DFT results

- zinc-blende AlAs (space group F-43m), vacancy of Al next to a vacancy of As, charge 0: r2SCAN (remark: such values missed their lab check, which had only other elements; one k-point can split like atoms by about 0.3 eV) initial-state contribution to the Al 2p XPS binding-energy shift from the pristine crystal, averaged over 3 atoms 3.6 Å from the defect centre 0.75 eV, initial-state contribution to the Al 2p XPS binding-energy shift from the pristine crystal, averaged over 4 atoms 4.1 Å from the defect centre -0.29 eV, initial-state contribution to the Al 2p XPS binding-energy shift from the pristine crystal, averaged over 2 atoms 4.2 Å from the defect centre -0.29 eV, initial-state contribution to the Al 2p XPS binding-energy shift from the pristine crystal, averaged over 3 atoms 4.9 Å from the defect centre -0.39 eV